DFT results

Crystal  Symmetry  System  Functional  Remark  Result
triclinic ordered AgZnAl₀.₅Ga₀.₅Se₃  P1  under uniaxial strain of -4.5% in the [010] direction, other dimensions fixed  r2SCAN+D3(BJ)  -  directionally averaged hole effective mass (harmonic mean) 0.817 mₑ; E_strained − E_unstrained 15.95 meV per atom; uniaxial stress (tension positive) -4.846 GPa
monoclinic Ga₆As₃P₂Sb  Cm  uniaxial strain ∥ [001]: +1%  r2SCAN  -  strong optical absorption onset E_onset at 10 μm⁻¹ 1.666 eV; spectral reflectance at 589 nm 42.13 %; refractive index at 589 nm 4.297; extinction coefficient k at 589 nm 1.283; refractive index at 193 nm 1.190; extinction coefficient k at 193 nm 2.574
rhombohedral Pt₂NiTi₃  R3m  -  PET-OMat-S (machine-learned potential)  -  E_f -0.39 eV per atom
hexagonal RbIrS₂  P6₃/mmc  -  HSE06  -  electron band mass 0.37 mₑ
D03 Fe₃Ge  -  +1% (110) biaxial strain  PBEsol+DMFT  -  maximum PM-phase persistent d-shell moment 2.348 μ_B; max. instantaneous d moment 2.605 μ_B
tetragonal B₂Al₃N₄P  I4̄m2  -  rMS-RPBEl  -  atomic volume 10.0 Å³ per atom
tetragonal TiWGe  P4/nmm  -  PBEsol+DMFT  -  maximum PM-phase persistent d-shell moment 0.135 μ_B; max. instantaneous d moment 1.641 μ_B; quasiparticle mass renormalisation 1.122
cubic Ge₃Cl₈  F4̄3c  -  PET-MAD-S 1.6+D3(BJ) (machine-learned potential)  -  atomic volume 30.0 Å³ per atom
monoclinic C₂H₅F₆N₂Bi  P2₁/c  -  r2SCAN+D3(BJ)  -  atomic volume 11.2 Å³ per atom
NbAl8  I4/mmm  -  PBEsol  without LO-TO splitting  ω_max(Γ) 304 cm-1
orthorhombic Zr₂Rh₄CoNi  Cmmm  -  MACE-MPA-0 (machine-learned potential)  -  lowest zone-centre optic mode frequency (negative when imaginary) 72.47 cm-1
tetragonal ordered Sc₀.₈Ga₀.₂N  I4̄m2  -  OFR2  -  calculated VBM–CBM gap 2.32 eV
orthorhombic B₄NP₂Sb  Pmm2  -  r2SCAN  -  E_f 0.08 eV per atom
monoclinic ordered Ga₀.₅Al₀.₅As  C2/m  -  PET-OMAD-S+D3(BJ) (machine-learned potential)  -  atomic volume 22.6 Å³ per atom
hexagonal ZrFeSb  P6₃mc  -  PBEsol  -  total magnetic moment per atom 0.31 μB/atom
monoclinic Co₂Pt₄Ni₃  C2/m  -  EAM (force field)  -  bulk elastic modulus 200 GPa